At the r2SCAN meta-GGA level, N on Ge's site next to a vacancy of Ge in diamond-cubic Ge (Fd-3m) (at the measured lattice, charge -3, C3v symmetry, local vibrational mode: the only one, 2-fold degenerate) (remark: a nearby empty level may soften the modes too much) shows a harmonic wavenumber of 543 cm-1, a harmonic wavenumber (64-site cell, one k-point) of 547 cm-1 and a harmonic wavenumber (¹⁵N in place of ¹⁴N at the defect's N) of 526 cm-1.

At the DFT (PBEsol) level, the band of the C-C stretch of CH3 bonded to C (mixed with the C-C stretch of CH2 bonded to C and Si; one mode per cell) at the reacting site after the step O-H* + Si(nPr)Cl3 → O-Si(nPr)Cl2* + HCl on hydroxyl-terminated monoclinic HfO₂(-111) with 2.3 terminal and 2.3 bridged OH per nm² (computational cell 1.3 nm² in area) (remark: such values missed their lab check in r2SCAN+rVV10; the product may have lower forms) shows a harmonic wavenumber of 1031 cm-1.

According to r2SCAN+rVV10, the band of the O-H stretch of hydrogen-bonded OH bonded to Si (2 modes per cell) at the reacting site before the step O-Hf(C5H5)(OH)2* + H2O → O-Hf(OH)3* + CpH (earlier: HfCp(NMe2)3 binds at O-H and loses NMe2 as HNMe2, then H2O replaces the grafted group's NMe2 with OH, releasing HNMe2 (twice)) on Q³ α-cristobalite SiO₂(101) surface (4.9 SiOH nm⁻²) (computational cell 1.6 nm² in area) (remark: such values missed their lab check in r2SCAN+rVV10) has a harmonic wavenumber (intensity-weighted mean) of 3375 cm-1 and a harmonic wavenumber with D in place of H of 2464 cm-1.

At the rev-vdW-DF2 level, the band of the scissor of NH2 bonded to Si (mixed with the scissor of NH2 bonded to Hf; one mode per cell) at the reacting site before the step N-Hf(NH2)(NMe2)2* + NH3 → N-Hf(NH2)2(NMe2)* + HNMe2 (earlier: Hf(NMe2)4 binds at N-H and loses NMe2 as HNMe2, then NH3 replaces the grafted group's NMe2 with NH2, releasing HNMe2) on β-Si₃N₄(0001) with surface densities of 6.0 nm⁻² for NH₂ and 6.0 nm⁻² for NH (computational cell 1.5 nm² in area) (remark: such values missed their lab check in r2SCAN+rVV10) shows a harmonic wavenumber of 1499 cm-1.